Crystal, Symmetry, Theory, E_f [eV/atom]
Bi2Ge4Se7, "Cm, monoclinic", r2SCAN+D4, -0.27
Mo4BiLu7O24, "P2, monoclinic", r2SCAN+U, -2.95
TlAuS, C2/m, DFT (r2SCAN), -0.32
BS, "C2/m, monoclinic", optB86b-vdW, -0.44
NbMgB4, "P6/mmm, hexagonal", DFT (r2SCAN), -0.51
IrP3O9, Cc, hybrid DFT (HSE06), -1.90
Al3MgAc, "I-4m2, tetragonal", DFT (r2SCAN), -0.33
In3MgSb3Te, "R3m, rhombohedral", r2SCAN+rVV10, -0.32